DFT results

[r2SCAN meta-GGA] Ba₂Sn₃O₈ in #12: bulk modulus = 106 GPa